Calculated properties

a Si vacancy near the interface of coherently strained Si0.5Ge0.5 on a Si(001) substrate (2.0 Å into the Si from interface 1, at a site bonded to 4 Si) was studied in DFT-HSE06 (remark: one site in one model; this method missed its lab check), where its 29Si isotropic hyperfine interaction at the main spin-bearing atom, charge state -1 equals -390.1 MHz.

Within DFT-HSE06, an O vacancy with added 2 H near the interface of SiO2 on Si(001) (model 3) (5.6 Å into the amorphous SiO2 from interface 1) (remark: one site in one model; the passivant doesn't stay bonded at the defect; its rebonding leaves an atom further out short of a bond; the defect moves or rebonds away from this site; this method missed its lab check) is found to have a 29Si isotropic hyperfine interaction at the main spin-bearing atom, charge state +3 of -216.0 MHz.

the B_Si–H complex near the Si(001)/HfO2 interface (3.1 Å into the Si from interface 1, the upper (001) face of Si against HfO2) was studied in DFT-HSE06 (remark: one site in one model; this method missed its lab check), where its 29Si isotropic hyperfine interaction at the main spin-bearing atom, charge state -1 equals -239.3 MHz.